Calculated properties

monoclinic ordered Hf$_{0.5}$Zr$_{0.5}$S$_{1.75}$Se$_{0.25}$ (Cm, No. 8) | HSE12 | calculated E$_{gap}$: 1.86 eV
InMnI$_3$, (110) thin film, about 8 Å thick (on the ordered crystal's own axes), with Br for the outermost I | GGA-PBEsol | calculated E$_{gap}$: 1.27 eV
tetragonal Sr$_2$CuSb (I4/mmm, No. 139) | HSE12s | calculated E$_{gap}$: 0.37 eV
rhombohedral Hf$_2$AlN (R$\bar{3}$m, No. 166) | GGA-PBEsol | calculated E$_{gap}$: 0.00 eV
monoclinic La$_2$AgF$_8$ (010) surface (C2/m, No. 12), 5.6 Å film | HSE | calculated E$_{gap}$: 0.00 eV
Pt7ZnCu (P312) | HSEsol | calculated E$_{gap}$: 0.00 eV
Mg5Se4Te (I-4m2), (100) surface, 4.3 Å film | HSE | calculated E$_{gap}$: 3.26 eV
monoclinic Fe$_2$Co$_2$Al$_7$ (010) surface (C2/m, No. 12), 3.7 Å film | HSE03 | calculated E$_{gap}$: 0.00 eV
tetragonal Nb$_2$Pt (101) surface (I4/mcm, No. 140), 6.0 Å film | GGA-PBEsol | calculated E$_{gap}$: 0.00 eV; vs lab value: bulk Nb2Pt (P42/mnm): band gap 0 eV (a metal, no gap)
monoclinic PtCuAl$_4$ (001) surface (C2/m, No. 12), 14.1 Å film | HSE | calculated E$_{gap}$: 0.00 eV
rhombohedral Pd$_3$AuSn$_2$Sb$_6$ (0001) surface (R$\bar{3}$, No. 148), 3.8 Å film | r²SCAN+SOC | calculated E$_{gap}$: 0.00 eV
monoclinic Hf$_3$TaS$_2$Se$_6$ (P2/m, No. 10) | DFT-LDA | calculated E$_{gap}$: 0.00 eV